First-principles data

Mg2SiO4 (Fddd), (010) surface, 4.7 Å film
functional: optB88-vdW
ionization potential: 7.48 eV

double perovskite La2ZnTiO6(010), slab thickness = 11.2 Å
functional: DFT-r2SCAN
ionization potential: 5.98 eV

InGeTe3 (P-31m, trigonal), nanosheet, 4L
functional: r2SCAN+D3(BJ)
ionization potential: 5.44 eV

ZrGe2O6, (10-11) film, about 12 Å thick (on the ordered crystal's own axes), with S for the outermost O
functional: HSEsol+SOC
ionization potential: 7.25 eV

Ca2PtO4(100) (Pbam, orthorhombic), slab thickness = 11.4 Å
functional: vdW-DF-C09
ionization potential: 3.97 eV

MgBeZn2Te4 (P3m1), (11-20) surface, 10.6 Å film
functional: HISS
ionization potential: 6.09 eV

LiScF4 (I41/a), (001) surface, 5.0 Å film
functional: DFT-PBEsol
ionization potential: 9.14 eV

double perovskite MgLa2IrO6(010), slab thickness = 8.4 Å
functional: DFT-r2SCAN
ionization potential: 4.52 eV